[PBEsol] monoclinic Ga4AsP3 in No. 8: longitudinal wave velocity of the polycrystalline aggregate = 5.731 km/s, v_t (polycrystal) = 3.339 km/s, Θ_D (elastic) = 401.7 K
[PBEsol] Fr2AgInCl6 in Fm-3m: longitudinal wave velocity of the polycrystalline aggregate = 3.048 km/s, v_t (polycrystal) = 1.516 km/s, Θ_D (elastic) = 166.1 K
[PBEsol] monoclinic CuIn4Sb in No. 12: longitudinal wave velocity of the polycrystalline aggregate = 2.941 km/s, v_t (polycrystal) = 1.262 km/s, Θ_D (elastic) = 147.4 K
[PBEsol] orthorhombic TiNbGe2Si2 in No. 22: longitudinal wave velocity of the polycrystalline aggregate = 6.981 km/s, v_t (polycrystal) = 4.272 km/s, Θ_D (elastic) = 571.0 K
[PBEsol] trigonal Be6Te5O in No. 157: longitudinal wave velocity of the polycrystalline aggregate = 5.045 km/s, v_t (polycrystal) = 2.963 km/s, Θ_D (elastic) = 368.0 K
[PBEsol] monoclinic Si2Te3S in No. 5: longitudinal wave velocity of the polycrystalline aggregate = 2.772 km/s, v_t (polycrystal) = 1.637 km/s, Θ_D (elastic) = 174.2 K
[PBEsol] tetragonal Sr2Ca3Bi2O2 in No. 115: longitudinal wave velocity of the polycrystalline aggregate = 4.035 km/s, v_t (polycrystal) = 2.287 km/s, Θ_D (elastic) = 257.3 K
[PBEsol] Y2HfTi3Ir4 in C222: longitudinal wave velocity of the polycrystalline aggregate = 4.320 km/s, v_t (polycrystal) = 1.821 km/s, Θ_D (elastic) = 228.2 K
[PET-OMat-S (machine-learned potential)] cubic VPd7 in No. 225: longitudinal wave velocity of the polycrystalline aggregate = 5.056 km/s, v_t (polycrystal) = 2.481 km/s, Θ_D (elastic) = 335.9 K
[PBEsol] Zn3CdSSe2Te in Cm: longitudinal wave velocity of the polycrystalline aggregate = 4.129 km/s, v_t (polycrystal) = 2.118 km/s, Θ_D (elastic) = 244.1 K
[PBEsol] Zr2Nb2CoIrSi4 in C222: longitudinal wave velocity of the polycrystalline aggregate = 5.583 km/s, v_t (polycrystal) = 2.457 km/s, Θ_D (elastic) = 328.3 K
[PET-OMAD-S (machine-learned potential)] cubic Sr2AuAs in No. 225: longitudinal wave velocity of the polycrystalline aggregate = 3.420 km/s, v_t (polycrystal) = 1.982 km/s, Θ_D (elastic) = 219.8 K
[PBEsol] cubic Be4IrIn in No. 216: longitudinal wave velocity of the polycrystalline aggregate = 5.992 km/s, v_t (polycrystal) = 3.503 km/s, Θ_D (elastic) = 527.6 K
[PBEsol] orthorhombic Zr2Ti3VO2 in No. 44: longitudinal wave velocity of the polycrystalline aggregate = 6.687 km/s, v_t (polycrystal) = 3.657 km/s, Θ_D (elastic) = 503.6 K
[PET-OMAD-S (machine-learned potential)] cubic Mo6PtAg in No. 200: longitudinal wave velocity of the polycrystalline aggregate = 5.611 km/s, v_t (polycrystal) = 2.762 km/s, Θ_D (elastic) = 371.8 K
[PBEsol] tetragonal Sr2Ca2Ru4Si3Ge in No. 107: longitudinal wave velocity of the polycrystalline aggregate = 4.512 km/s, v_t (polycrystal) = 2.719 km/s, Θ_D (elastic) = 324.4 K